formula	space group	system	experiment	method	calculated E_gap [eV]
CaLaPd2As2	P-3m1, trigonal	-	-	vdW-DF3-opt2	0.0
NbRuCu4	F-43m, cubic	-	-	r²SCAN+rVV10	0.0
Cd7Cu	Cmmm, orthorhombic	-	-	r²SCAN	0.0
Cs3YF6	Fm-3m, cubic	-	-	B1WC	7.6
InN	P42/mnm	-1.5% biaxial strain in the (001) plane, other dimensions held	unstrained InN (phase not stated): band gap 0.7 eV (approximate, revised value)	HSE06	1.0
CaAg2	Imma, orthorhombic	under biaxial strain of +2% in the (001) plane, other dimensions fixed	-	mBEEF	0.0
In4AlP4Sb	Imm2, orthorhombic	at 1 gigapascals	-	HSEsol	1.0
Sr2NiPtO6	P-3m1, trigonal	-	-	DD-PBE0	2.4
AsSe2	C2, monoclinic	-	-	HSE06+D3	1.9
PbHfSiO5	C2/c	-	-	SCAN+rVV10	3.7
Sr2Ti2O5	P4/mmm	-	-	PBEsol+U	0.0
MnIn2SnO6	R3, rhombohedral	-	-	PBEsol+DMFT	2.0
C18H24N2O4	P-1, triclinic	at 2 gigapascals	-	r²SCAN0	2.4
Rb3TaS4	I-43m, cubic	-	-	optB86b-vdW	2.6
Mg2LaAs2	P-3m1, trigonal	under biaxial strain of +4.5% in the (0001) plane, other dimensions fixed	-	HSE06	0.0
ScTaS4	P2/m	-	-	r²SCAN+rVV10	0.3